Simulation summary

SevenNet-l3i5 (machine-learned potential) predicts that WCrCuAl5 (space group P4/mmm) (remark: without LO-TO splitting) has a top zone-centre optical mode of 358 cm⁻¹.
PET-OMat-S (machine-learned potential) predicts that Mg5SSe3Te (space group Imm2) has a minimum optical phonon frequency ω_min at the Γ point (imaginary modes negative) of 42.96 cm⁻¹.
HSE06 hybrid DFT gives Cd2HgSTe2 (space group Imm2) (uniaxial [001] strain of +1.6%, laterally clamped) a calculated E_gap of 0.59 eV.
DFT (PBE) gives Pt2NiCu3 (space group P-3m1) (+2% biaxial strain in the (0001) plane) a V/N of 13.6 Å^3/atom.